sX-LDA run on trigonal Sr2CaMg6Sb6 (P-31m) (remark: doubtful: it includes the strain energy of another functional's geometry) finished: ΔH_mix relative to CaMg2Sb2 (P-3m1) and SrMg2Sb2 (P-3m1) = 2.731 meV/atom